Calculated properties

When the reaction CH3(g) + H* → CH4(g) (abstraction by a radical) at a surface Ge atom on H-covered Ge(001)-2×1 (2.56 nm² cell) is calculated with HSE06-D3(BJ)//r2SCAN+rVV10 with a CCSD(T) cluster correction (remark: not checked against measurements), the energy of adsorption before reaction, with negative values for bound states is -0.16 eV, the energy of the separated products relative to the separated reactants is -1.54 eV, the ΔE_rxn from the separated reactants to the adsorbed products, prior to desorption is -1.69 eV and the ΔE_des of the gaseous product is 0.15 eV.
We ran r2SCAN+rVV10 on the reaction N-SiH(NMe2)2* + NH2 → N-SiH(NH2)(NMe2)* + NMe2 (ligand's substitution by a radical; following N-H* + SiH(NMe2)3 → N-SiH(NMe2)2* + HNMe2; the grafted Si is bonded to one NH of the surface) on (0001) surface of β-Si3N4 covered by 6.0 NH2 and 6.0 NH per nm² (1.50 nm² cell) (remark: not checked against measurements; an electron probably moves on adsorption; the surface has already gained unpaired spins) and found that its energy of adsorption before reaction, with negative values for bound states is -0.64 eV.
When the etch step (*O)3SiF + HF(g) → (*O)2SiF2 + *OH (HF breaking the Si-O back bond) on amorphous SiO2 with a surface OH concentration of 4.1 × 10¹⁴ cm⁻² (at a site where one Si atom starts bonded to F at 1.59, O at 1.60, O at 1.63, O at 1.63 Å, 1.45 nm² cell) is calculated with ωB97M-V//r2SCAN+rVV10 with a CCSD(T) cluster correction (remark: not checked against measurements; one patch of a glass that a learned potential made; one site of one small amorphous model; the reference surface relaxed to a lower form; the surface is metastable, as it has a lower form), the energy of adsorption before the reaction step (negative if bound) is -0.61 eV.
We ran ωB97M-V//r2SCAN+rVV10 on the ligand transfer F* + BCl3 → Cl* + BFCl2, which hands Cl to a top La atom (originally bonded to 9 F; already with 1 Cl in place of as many F) on LaF3(0001) (1.33 nm² cell) (remark: not checked against measurements) and found that its energy of adsorption before the reaction step (negative if bound) is -1.34 eV.
When the reaction Ti(NMe2)4 → Ti(NMe2)3* + NMe2* (dissociative adsorption) on bare Ta(110) (1.23 nm² cell) is calculated with r2SCAN+rVV10 (remark: not checked against measurements), the energy of adsorption before reaction, with negative values for bound states is -3.43 eV, the energy change on going from the separated reactants to the product is -3.11 eV and the energy of reaction from isolated reactants to product, at the best site identified is -3.87 eV.
When the reaction GeH3SiH3(g) → GeH3* + SiH3* (dissociative adsorption) at neighbouring atoms of two dimers in one row (bare Si and bare Si) on otherwise H-terminated Si(001)-(2×1) (2.36 nm² cell) is calculated with HSE06-D3(BJ)//r2SCAN+rVV10 (remark: not checked against measurements), the energy of adsorption before reaction, with negative values for bound states is -0.63 eV and the energy of reaction from isolated reactants to product, at the best site identified is -2.99 eV.
We ran HSE06-D3(BJ)//r2SCAN+rVV10 on the reaction O-H* + Mg(EtCp)2 → O-Mg(EtCp)* + EtCpH (first ligand exchange) on hydroxylated α-Al2O3(0001), with 15.3 bridging OH per nm² (1.37 nm² cell) (remark: not checked against measurements; a ligand has slipped in that state) and found that its energy change on reactant adsorption (adsorbed minus separated) is -2.01 eV.
When the reaction N-H* + ZnEt2 → N-ZnEt* + C2H6 (first ligand exchange) on aminated monoclinic HfO2(001), with 3.8 bridging NH2 and 3.8 bridging OH per nm² (1.06 nm² cell) is calculated with RPBE//r2SCAN+rVV10 (remark: not checked against measurements), the energy change on reactant adsorption (adsorbed minus separated) is 0.59 eV, the reaction energy with reactants and products at infinite separation is -0.39 eV, the final-state energy with the by-product desorbed, referenced to the isolated reactants (best site found) is -0.25 eV, the energy of the adsorbed products relative to the separated reactants, prior to desorption is -0.04 eV and the energy required to desorb the gaseous product is -0.35 eV.